compound & symmetry & case & theory & remark & result \\
\hline
a Ge dangling bond (backed by two O and one Ge) near the interface of GeO2 on Ge(001) (model 2) & - & 1.1 Å into the amorphous GeO2 from interface 1, total charge 0, reaction: Ge-H + H2O → Ge-OH + H2 & r2SCAN + transition-state theory with a kT/h prefactor & one path at one site in one model; an end point may not be fully relaxed; not checked against measurements & decadic logarithm of the forward rate constant in 1/s, corrected for zero-point energy, at 125 °C -5.1; decadic logarithm of the forward rate constant in 1/s, corrected for zero-point energy, at 400 °C 2.5; log10(k_rev/s⁻¹) with zero-point energy correction at 125 °C -2.2; log10(k_rev/s⁻¹) with zero-point energy correction at 400 °C 4.2 \\
gas-phase dissociative ionization e⁻ + LaCl3(PMe3) → LaCl3 + PMe3⁺ + 2 e⁻ & - & - & B2GP-PLYP-D3(BJ)//ωB97X-D3(BJ) & not checked against measurements & thermochemical reaction threshold ΔE(0 K) 9.12 eV \\
MgO & Fm-3m & Cr on Mg's site, net spin 3 μB at charge +1 and 4 μB at charge 0 & r2SCAN + one-dimensional multiphonon theory with HSE06 coupling & from an extrapolated curve; such values missed their lab check badly, and real capture can be far faster & direct MPE electron capture cross section at 300 K (initial charge +1) 2.7e-14 cm² \\
bare Nb(110) substrate & - & ordered monolayer of the thiol C10H5F17S (R-SH → RS* + ½ H2, R = 1H,1H,2H,2H-perfluorodecyl), 3.26 molecules per nm², 1 per cell & rev-vdW-DF2 & - & number of gauche defects in the tails 0 per cell; avg. no. of bonds to substrate 4 per molecule; avg. bond length, adsorbate S to substrate Nb 2.62 Å \\
amorphous In-Ga-O with In:Ga = 1:2 & - & O atom (neighbours Ga at 1.84 Å (which has 5 O), Ga at 1.94 Å (5 O), Ga at 2.16 Å (4 O); 2.45 Å from the defect) at an O vacancy holding two H (charge 0; as two H on metals; the missing O was bonded to 3 Ga; nearest metals Ga at 1.9 Å, Ga at 2.3 Å, Ga at 2.7 Å, Ga at 3.0 Å and Ga at 3.3 Å) & LAK ΔSCF on r2SCAN geometries & not checked against measurements; a learned potential made the glass; includes a lasting rearrangement of the glass & EB(O 1s) − ⟨EB(O 1s, defect-free film)⟩ -0.39 eV \\
amorphous In-Ga-Zn oxide (In:Ga:Zn = 2:1:2) & - & In atom (bonded to 5 O; 3.96 Å from the defect) at an O vacancy (charge 0; the missing O was bonded to 2 In and 2 Ga; nearest metals In at 1.9 Å, Ga at 2.1 Å, Ga at 2.2 Å, In at 2.4 Å and Zn at 2.9 Å) & HSE06 on r2SCAN geometries & such values missed their lab check, which had only other elements; a learned potential made the glass; it may ionize in a larger cell & ¹¹⁵In quadrupolar coupling constant C_Q 191 MHz \\
SiH3N(CH3)2 on Ni/Si-terminated NiSi(111) with 3.5 preadsorbed N(CH3)2 per nm² & - & 1.16 nm² cell & optB88-vdW//rev-vdW-DF2 & the same calculation in rev-vdW-DF2 missed its lab check on clean surfaces; an adsorbed state may be short-lived; it may split as it lands; it binds differently on the clean surface & change in E_ads with respect to the pristine surface (positive = less strongly bound) 0.71 eV \\
amorphous In-Zn-O with In:Zn = 5:1 & - & O atom (bonded to 3 In; 3.16 Å from the defect) at an O vacancy (charge 0; the missing O was bonded to 3 In; nearest metals In at 1.6 Å, In at 1.7 Å, In at 2.0 Å and In at 3.8 Å) & HSE06 on r2SCAN geometries & such values missed their lab check; a learned potential made the glass & ¹⁷O quadrupolar coupling constant C_Q 6.19 MHz \\
fluorinated (-111) surface of monoclinic HfO2 with 18.3 F atoms per nm² & - & C atom (bonded to 3 H and N; C-N 1.45 Å; one of 2 alike) of intact adsorbed Hf(NEtMe)4, coverage 0.76 per nm² & r2SCAN ΔSCF on r2SCAN+rVV10 geometries & not checked against measurements; the surface is metastable, as it has a lower form; a bond of the surface opens & core-level C 1s binding-energy shift relative to C bonded to 3 H and N in gaseous Hf(NEtMe)4, a mean over 4 such atoms 1.15 eV; ΔBE_initial(C 1s) vs. C bonded to 3 H and N in gas-phase Hf(NEtMe)4, 4-atom mean 1.83 eV; final-state relaxation contribution to the C 1s BE shift with respect to C bonded to 3 H and N in the gas-phase tetrakis(ethylmethylamido)hafnium molecule, averaged over 4 such atoms -0.68 eV \\
Au(111) with a terrace F coverage of 3.4 nm⁻² & - & etch step *AuF + *F → AuF2(g) (the Au is an adatom, and takes F from the terrace), 1.16 nm² cell & RPBE//r2SCAN+rVV10 & not checked against measurements; the open-shell product is less sure & reaction energy with the separated products as the final state 0.72 eV; desorption energy of the gaseous reaction product 1.29 eV \\
homogeneous gas-phase protolytic reaction between RhCl3 and CH3CH2OH producing Rh(CH3CH2O)Cl2 and HCl & - & - & ωB97M-V//ωB97X-D3(BJ) & this method missed its lab check on transition metals' reaction enthalpies; a ground state's spin is unsure & ΔrH(298 K) 12.2 kJ mol⁻¹; Gibbs free energy change for the reaction at 100 °C and 1 bar 19.3 kJ mol⁻¹; Gibbs free energy change for the reaction at 200 °C and 1 bar 21.5 kJ mol⁻¹; Gibbs free energy change for the reaction at 300 °C and 1 bar 23.7 kJ mol⁻¹; Gibbs free energy change for the reaction at 400 °C and 1 bar 25.8 kJ mol⁻¹ \\
alpha-Al2O3 & R-3c, no. 167 & substitutional magnesium impurity at the aluminum site next to a substitutional nitrogen impurity at the oxygen site, charge +3, spin 1/2, about C1 symmetry, nucleus: O with 1 N at 1.34 Å and 2 Al at 1.90 to 2.10 Å, 1.34 Å from the atom with the most spin & r2SCAN on HSE06 geometries & in a test radical the isotropic part was over 25% off the all-electron value & a_iso(¹⁷O) -24.7 MHz; ¹⁷O dipolar hyperfine coupling T (A∥ = a_iso + 2T) -29.8 MHz \\